Calculated properties

* gaseous GeH3(SH), name: (sulfanyl)germane: ωB97M-V//ωB97X-D3(BJ) sulfur 3p content of the orbital vacated by vertical electron removal 90 %, hydrogen 1s content of the orbital vacated by vertical electron removal 9 %, rms radius of the hole orbital for vertical ionization 1.5 Å